Crystal & Symmetry & Case & Functional & Remark & Result & experiment \\
\hline
WCo3Al2 & P4/mmm & +0.75% biaxial strain in the (001) plane & MS-PBEl & - & density of states N(E) averaged over approximately E_F ± 0.2 eV 0.403 states/eV per atom; energy difference ΔE with respect to the unstrained lattice 1.761 meV atom⁻¹; mean in-plane stress σ_∥ (positive = tensile) 3.206 GPa & - \\
orthorhombic Cu2GeSe3 & Imm2 & +1% biaxial strain in the (010) plane & r²SCAN+SOC & - & density of states N(E) averaged over approximately E_F ± 0.2 eV 0.142 states/eV per atom & - \\
AlGa3N2Sb2 & Pmm2 & - & PBEsol & - & density of states N(E) averaged over approximately E_F ± 0.2 eV 0.302 states/eV per atom & - \\
VTi2S3Se3 & P3m1 & - & rVV10+SOC & - & density of states N(E) averaged over approximately E_F ± 0.2 eV 0.382 states/eV per atom; max. atomic spin moment m_s 0.867 μ_B; maximum absolute local orbital moment 0.010 μ_B & - \\
AgBa2Cu & R3m & -2% (11-20) biaxial strain & BEEF-vdW & - & density of states N(E) averaged over approximately E_F ± 0.2 eV 0.739 states/eV per atom; mean Fermi velocity ⟨v_F⟩ 3.471 10⁵ m/s; energy difference ΔE with respect to the unstrained lattice 3.103 meV atom⁻¹; mean in-plane stress σ_∥ (positive = tensile) -0.588 GPa & - \\
AuGa2Zr & P4/mmm & 1.5 GPa & LDA & - & density of states N(E) averaged over approximately E_F ± 0.2 eV 0.352 states/eV per atom; mean Fermi velocity ⟨v_F⟩ 6.537 10⁵ m/s & - \\
Mn3Ge & I4/mmm & - & PBEsol+SOC & not the ground state & density of states N(E) averaged over approximately E_F ± 0.2 eV 0.749 states/eV per atom; max. atomic spin moment m_s 1.758 μ_B; maximum absolute local orbital moment 0.024 μ_B & ordered moment 1.7 μB (D0_22, for Mn, 298 K, composition Mn3.4Ge, site II, alternative solution) \\
Au2Ag3 & Immm & - & r2SCAN & - & density of states N(E) averaged over approximately E_F ± 0.2 eV 0.246 states/eV per atom & - \\